Simulation summary

Co2SbTe in P-6m2, #187 was studied in r2SCAN meta-GGA, where its single-crystal elastic constant C11 equals 149 GPa, its single-crystal elastic constant C12 equals 49.4 GPa, its single-crystal elastic constant C13 equals 55.7 GPa, its single-crystal elastic constant C33 equals 165 GPa and its single-crystal elastic constant C44 equals 54.0 GPa.
Within r2SCAN meta-GGA, AgMgPt2O6 in Cmmm is found to have a single-crystal elastic constant C11 of 317 GPa, a single-crystal elastic constant C12 of 131 GPa, a single-crystal elastic constant C13 of 111 GPa, a single-crystal elastic constant C22 of 290 GPa, a single-crystal elastic constant C23 of 116 GPa and a single-crystal elastic constant C33 of 350 GPa.
Sc3Pd12Al in P4/mmm was studied in r2SCAN meta-GGA, where its single-crystal elastic constant C11 equals 203 GPa, its single-crystal elastic constant C12 equals 141 GPa, its single-crystal elastic constant C13 equals 147 GPa, its single-crystal elastic constant C33 equals 204 GPa, its single-crystal elastic constant C44 equals 89.9 GPa and its single-crystal elastic constant C66 equals 85.4 GPa.
SrLa4As5 in Immm, #71 was studied in r2SCAN+rVV10, where its single-crystal elastic constant C44 equals 20.8 GPa, its single-crystal elastic constant C55 equals 54.5 GPa and its single-crystal elastic constant C66 equals 20.8 GPa.
Li2InGaTe4 in I-4, #82 was studied in r2SCAN+rVV10, where its single-crystal elastic constant C16 equals -0.3 GPa.
CrV5O12 in C2, #5 was studied in r2SCAN+U, where its single-crystal elastic constant C11 equals 133 GPa, its single-crystal elastic constant C12 equals 75.4 GPa, its single-crystal elastic constant C13 equals 40.7 GPa, its single-crystal elastic constant C22 equals 149 GPa, its single-crystal elastic constant C23 equals 45.9 GPa and its single-crystal elastic constant C33 equals 120 GPa.
Ca2Ag4Al5 in Fmmm, #69 was studied in r2SCAN meta-GGA, where its single-crystal elastic constant C11 equals 143 GPa, its single-crystal elastic constant C12 equals 47.1 GPa, its single-crystal elastic constant C13 equals 45.5 GPa, its single-crystal elastic constant C22 equals 92.9 GPa, its single-crystal elastic constant C23 equals 45.2 GPa and its single-crystal elastic constant C33 equals 135 GPa.
V2CuGa in P4/mmm was studied in r2SCAN meta-GGA, where its single-crystal elastic constant C11 equals 166 GPa, its single-crystal elastic constant C12 equals 148 GPa, its single-crystal elastic constant C13 equals 96.8 GPa, its single-crystal elastic constant C33 equals 268 GPa, its single-crystal elastic constant C44 equals 122 GPa and its single-crystal elastic constant C66 equals 98.0 GPa.